LAK on r2SCAN geometries run on amorphous InGaO_x (In/Ga = 1/5), O atom (bonded to 1 In and 2 Ga at 1.84 to 2.15 Å), pristine structure from quench run 6 (remark: such values missed their lab check; a learned potential made the glass) finished: nuclear quadrupole coupling constant C_Q of ¹⁷O = 5.31 MHz
LAK on r2SCAN geometries run on amorphous Ga-Zn oxide (Ga:Zn = 1:5), O atom (bonded to 2 Ga and 1 Zn at 1.83 to 1.96 Å), defect-free, quenched sample 4 (remark: such values missed their lab check; a learned potential made the glass) finished: nuclear quadrupole coupling constant C_Q of ¹⁷O = 4.50 MHz
LAK on r2SCAN geometries run on amorphous InGaO_x (In/Ga = 1/1), O atom (bonded to 2 In and 1 Ga; 2.38 Å from the defect) at interstitial H (charge -1; as H on metal; nearest metals Ga at 1.7 Å, In at 1.9 Å, Ga at 2.9 Å, Ga at 3.0 Å and In at 3.5 Å) (remark: such values missed their lab check; a learned potential made the glass; usually not the lowest form at this charge) finished: nuclear quadrupole coupling constant C_Q of ¹⁷O = 2.82 MHz
HSE06 on r2SCAN geometries run on amorphous Ga-Zn oxide (Ga:Zn = 1:1), O atom (bonded to 1 Ga and 2 Zn; 3.72 Å from the defect) at interstitial H (charge +1; as a hydroxyl; nearest metals Ga at 2.4 Å, Ga at 2.5 Å, Zn at 2.8 Å, Zn at 2.8 Å and Ga at 3.0 Å) (remark: such values missed their lab check; a learned potential made the glass) finished: nuclear quadrupole coupling constant C_Q of ¹⁷O = 5.31 MHz
HSE06 on r2SCAN geometries run on amorphous InZnO_x (In/Zn = 5/1), O atom (bonded to 3 In; to 4 In without the defect; 2.89 Å from the defect) at an O vacancy holding two H (charge 0; as two H on metals; the missing O was bonded to 2 In and 1 Zn; nearest metals Zn at 1.9 Å, In at 2.2 Å, In at 2.4 Å, Zn at 3.2 Å and In at 3.4 Å) (remark: such values missed their lab check; a learned potential made the glass; the structure isn't a minimum in HSE06) finished: nuclear quadrupole coupling constant C_Q of ¹⁷O = 4.45 MHz
LAK on r2SCAN geometries run on amorphous InGaO_x (In/Ga = 1/2), O atom (bonded to 2 In and 1 Ga; 3.74 Å from the defect) at interstitial H (charge -1; as a hydroxyl; nearest metals Ga at 2.3 Å, Ga at 2.5 Å, Ga at 2.5 Å, Ga at 2.6 Å and In at 3.0 Å) (remark: such values missed their lab check; a learned potential made the glass; metals trap two of the electrons, and in HSE06 such forms are almost never as stable as charge +1; includes a lasting rearrangement of the glass) finished: nuclear quadrupole coupling constant C_Q of ¹⁷O = 5.31 MHz
LAK on r2SCAN geometries run on amorphous InZnO_x (In/Zn = 1/5), O atom (bonded to 4 Zn; 3.55 Å from the defect) at an O vacancy (charge +2; the missing O was bonded to 1 In and 3 Zn; nearest metals Zn at 2.4 Å, Zn at 2.5 Å, Zn at 2.7 Å, Zn at 3.1 Å and In at 3.1 Å) (remark: such values missed their lab check; a learned potential made the glass; includes a lasting rearrangement of the glass) finished: nuclear quadrupole coupling constant C_Q of ¹⁷O = 1.58 MHz
HSE06 on r2SCAN geometries run on amorphous GaZnO_x (Ga/Zn = 5/1), O atom (bonded to 4 Ga; 3.65 Å from the defect) at interstitial H (charge +1; as a hydroxyl; nearest metals Ga at 2.3 Å, Ga at 2.8 Å, Ga at 2.9 Å, Zn at 2.9 Å and Ga at 3.1 Å) (remark: such values missed their lab check; a learned potential made the glass) finished: nuclear quadrupole coupling constant C_Q of ¹⁷O = 3.42 MHz
LAK on r2SCAN geometries run on amorphous In-Ga-Zn oxide (In:Ga:Zn = 3:2:1), O atom (bonded to 2 In and 2 Ga; 3.78 Å from the defect) at interstitial H (charge +1; as a hydroxyl; nearest metals Ga at 2.5 Å, In at 2.6 Å, In at 2.8 Å, In at 3.1 Å and In at 3.3 Å) (remark: such values missed their lab check; a learned potential made the glass) finished: nuclear quadrupole coupling constant C_Q of ¹⁷O = -3.62 MHz
LAK on r2SCAN geometries run on amorphous In-Ga-Zn oxide (In:Ga:Zn = 1:4:1), O atom (bonded to 2 Ga and 1 Zn at 1.86 to 1.92 Å), defect-free, quenched sample 6 (remark: such values missed their lab check; a learned potential made the glass) finished: nuclear quadrupole coupling constant C_Q of ¹⁷O = 4.14 MHz
LAK on r2SCAN geometries run on amorphous In-Zn oxide (In:Zn = 1:3), O atom (neighbours Zn at 1.93 Å (which has 4 O), Zn at 1.97 Å (4 O), Zn at 1.98 Å (4 O), Zn at 2.40 Å (4 O); 2.7 Å from the defect) at an O vacancy holding one H (charge +1; as H on metal; the missing O was bonded to 4 Zn; nearest metals Zn at 1.9 Å, Zn at 2.0 Å, Zn at 2.0 Å, Zn at 3.0 Å and Zn at 3.5 Å) (remark: such values missed their lab check; a learned potential made the glass) finished: nuclear quadrupole coupling constant C_Q of ¹⁷O = 2.34 MHz, EFG tensor asymmetry = 0.63
r2SCAN with semicore states run on amorphous oxide with a metal composition of In:Ga:Zn = 3:1:1, O atom (bonded to 1 In and 2 Ga at 1.85 to 2.16 Å), pristine structure from quench run 8 (remark: such values missed their lab check; a learned potential made the glass) finished: nuclear quadrupole coupling constant C_Q of ¹⁷O = 6.33 MHz
r2SCAN run on amorphous InGaO_x (In/Ga = 2/1), O atom (bonded to 1 In and 3 Ga; to 3 Ga without the defect; 3.64 Å from the defect) at an O vacancy holding one H (charge -1; as H on metal; the missing O was bonded to 2 In and 2 Ga; nearest metals In at 1.6 Å, In at 2.0 Å, Ga at 2.2 Å, Ga at 3.0 Å and Ga at 3.3 Å) (remark: such values missed their lab check; a learned potential made the glass; it may ionize in a larger cell; metals trap two of the electrons, and in HSE06 such forms are almost never as stable as charge +1; includes a lasting rearrangement of the glass) finished: nuclear quadrupole coupling constant C_Q of ¹⁷O = -3.34 MHz, EFG tensor asymmetry = 0.56
LAK on r2SCAN geometries run on amorphous InGaZnO4, O atom (bonded to 2 In and 1 Zn; 2.80 Å from the defect) at an O vacancy holding one H (charge -1; as H on metal; the missing O was bonded to 1 In, 2 Ga and 1 Zn; nearest metals Ga at 1.5 Å, Zn at 1.7 Å, In at 2.4 Å, Ga at 2.5 Å and Ga at 2.9 Å) (remark: such values missed their lab check; a learned potential made the glass; it may ionize in a larger cell; metals trap two of the electrons, and in HSE06 such forms are almost never as stable as charge +1) finished: nuclear quadrupole coupling constant C_Q of ¹⁷O = 4.44 MHz
LAK on r2SCAN geometries run on amorphous InZnO_x (In/Zn = 2/1), O atom (bonded to 2 In and 1 Zn; to 3 In and 1 Zn without the defect; 3.45 Å from the defect) at an O vacancy holding two H (charge +2; as one H on metal and a hydroxyl; the missing O was bonded to 4 In; nearest metals In at 1.9 Å, In at 2.4 Å, In at 2.5 Å, In at 2.9 Å and Zn at 3.5 Å) (remark: such values missed their lab check; a learned potential made the glass) finished: nuclear quadrupole coupling constant C_Q of ¹⁷O = 3.25 MHz
r2SCAN run on amorphous GaZnO_x (Ga/Zn = 1/2), O atom (bonded to 1 Ga and 2 Zn; to 1 Ga and 3 Zn without the defect; 2.91 Å from the defect) at an O vacancy (charge +2; the missing O was bonded to 1 Ga and 3 Zn; nearest metals Zn at 2.1 Å, Zn at 2.3 Å, Zn at 2.5 Å, Ga at 3.1 Å and Zn at 3.3 Å) (remark: such values missed their lab check; a learned potential made the glass; includes a lasting rearrangement of the glass) finished: nuclear quadrupole coupling constant C_Q of ¹⁷O = 4.26 MHz, EFG tensor asymmetry = 0.86
HSE06 on r2SCAN geometries run on amorphous In-Ga-Zn oxide (In:Ga:Zn = 2:1:3), O atom (bonded to 1 In and 2 Zn; 3.71 Å from the defect) at interstitial H (charge -1; as H on metal; nearest metals Ga at 1.6 Å, In at 2.1 Å, In at 2.9 Å, Zn at 3.4 Å and Ga at 3.7 Å) (remark: such values missed their lab check; a learned potential made the glass; usually not the lowest form at this charge; includes a lasting rearrangement of the glass) finished: nuclear quadrupole coupling constant C_Q of ¹⁷O = 5.62 MHz
LAK on r2SCAN geometries run on amorphous oxide with a metal composition of In:Ga:Zn = 1:3:6, O atom (bonded to 1 In, 1 Ga and 1 Zn; 3.43 Å from the defect) at an O vacancy (charge 0; the missing O was bonded to 1 In, 1 Ga and 2 Zn; nearest metals In at 1.6 Å, Ga at 1.9 Å, Zn at 2.1 Å, Zn at 2.1 Å and Zn at 3.5 Å) (remark: such values missed their lab check; a learned potential made the glass) finished: nuclear quadrupole coupling constant C_Q of ¹⁷O = 2.90 MHz
HSE06 on r2SCAN geometries run on amorphous form of Ga2O3, O atom (bonded to 3 Ga; 3.76 Å from the defect) (the lower in coupling of 2 such) at interstitial H (charge -1; as a hydroxyl; nearest metals Ga at 2.3 Å, Ga at 2.3 Å, Ga at 2.4 Å, Ga at 2.5 Å and Ga at 2.9 Å) (remark: such values missed their lab check; a learned potential made the glass; metals trap two of the electrons; includes a lasting rearrangement of the glass) finished: nuclear quadrupole coupling constant C_Q of ¹⁷O = 4.21 MHz
HSE06 on r2SCAN geometries run on amorphous oxide with a metal composition of In:Ga:Zn = 2:3:1, O atom (bonded to 1 In and 2 Ga; 1.50 Å from the defect) at interstitial H (charge -1; as a hydroxyl; nearest metals Ga at 2.3 Å, Ga at 2.4 Å, In at 2.7 Å, In at 2.8 Å and In at 3.0 Å) (remark: such values missed their lab check; a learned potential made the glass; metals trap two of the electrons, and in HSE06 such forms are almost never as stable as charge +1; includes a lasting rearrangement of the glass) finished: nuclear quadrupole coupling constant C_Q of ¹⁷O = 4.54 MHz